Computed values

With r²SCAN on r²SCAN+rVV10 geometries, we obtain for a free-standing HfO2 slab (parent phase: monoclinic P21/c, orientation: (001), cation layers: 6) (2×1 cell, bare, doped with 2 N for O and 1 O vacancy per 53 Å² cell, dopants in the second cation layer) (remark: not checked against measurements) a dopant solution energy referenced to NH3 (taken up) and H2O (released) of 3.355 eV per N and a dopant-induced shift in the vacuum-level step ΔE_vac (dopant side minus far side) of -0.19 eV.
With one-shot HSE06 on r²SCAN+rVV10 orbitals and geometries, we obtain for a free-standing Hf0.5Zr0.5O2 slab (parent phase: monoclinic P21/c, orientation: (-111), cation layers: 6) (Hf and Zr in alternate planes, bare, doped with 2 N for O and 1 O vacancy per 44 Å² cell, dopants in the outermost cation layer) (remark: not checked against measurements) a dopant solution energy referenced to NH3 (taken up) and H2O (released) of 2.526 eV per N.